double perovskite tricalcium tungstate, +1.5% biaxial strain in the (100) plane | DFT (PBEsol) | mean electron effective mass 1.10 electron masses
CsAgAu2Se2 (space group C2/m), -1.6% biaxial strain in the (001) plane | HSE06 hybrid DFT | volume 34.7 Å³ per atom
CdBi2O4 (space group C2/m) | MACE-MPA-0 (machine-learned potential) | formation energy -1.23 eV per atom
Fe3CoMn2 (space group C2/m), +1.6% biaxial strain in the (001) plane | HSE06 hybrid DFT | density of states within about 0.2 eV of the Fermi level 0.385 states/eV per atom | spin polarisation near the Fermi level -46.78 % | largest spin moment on one atom 3.582 μB
TiNi3SiGe (space group P-6m2) | MACE-MPA-0 (machine-learned potential) | formation energy -0.28 eV per atom
Sr2BiI (space group R-3m) | HSE06 hybrid DFT | formation energy -1.42 eV per atom
H4GeNCl3 (space group R3) | DFT-LDA (remark: doubtful: it relaxed to a cell whose proportions differ from the given one's by over 8%) | calculated band gap 0.88 eV
Co3Pt2 (space group P-3m1), +1.5% biaxial strain in the (0001) plane, other dimensions held | PBEsol+SOC | calculated band gap 0.00 eV